Computed values

Task: estimate the GLLB-SC result for a sheet of HfZr3S8 (P2/m) (1 layer) (remark: doubtful).
Answer: conduction-band effective mass 0.53 m_e